Q: What does r2SCAN+D3(BJ)-ATM give for the (010) face of scandium(III) selenide (Sc2Se3) [P21/m] (3.8 Å film)?
A: The ionization energy is 6.31 eV.

Q: What does DFT (PBEsol) give for the (010) face of Bi2S2Se [Immm] (13.8 Å film)?
A: The ionization energy is 5.27 eV.